According to r2SCAN, a neutral Sc vacancy defect (next to 3 Ag, 1 Cu, 4 Pt and 6 Sc) in Sc4Pt2AgCu (space group R-3m) (32-atom supercell) has a density of states N(E) averaged over approximately E_F ± 0.4 eV of 0.652 states/eV per atom. According to HISS, a (100) film of BaZnAl3 (about 13 Å thick, with Ga for the outermost Zn) has a work function of 3.52 eV.